Calculated properties

Within LAK, intermetallic Sc3RuIr2In3 (P-62m) (remark: doubtful) is found to have a density of states within about 0.2 eV of the Fermi level of 0.794 states/eV per atom.

intermetallic Mn4CoAl5 (P4/mmm) ((001) in-plane biaxial strain of +0.5%) was studied in DFT (PBEsol), where its density of states within about 0.2 eV of the Fermi level equals 0.478 states/eV per atom, its spin polarisation near the Fermi level equals -27.59 %, its largest spin moment on one atom equals 2.228 μB, its energy relative to the unstrained cell equals 0.344 meV/atom and its mean in-plane stress, positive in tension equals 0.903 GPa.

Within LAK, intermetallic GaPbBi2 (Fm-3m) (fixed GaSnBi2 cell) (remark: doubtful) is found to have a density of states within about 0.2 eV of the Fermi level of 0.678 states/eV per atom and a mean Fermi velocity of 9.306 10⁵ m/s.

intermetallic Mg2Co3Ga (R-3m) was studied in optB88-vdW+SOC, where its density of states within about 0.2 eV of the Fermi level equals 0.887 states/eV per atom, its largest spin moment on one atom equals 1.262 μB and its largest orbital moment on one atom, in size equals 0.084 μB.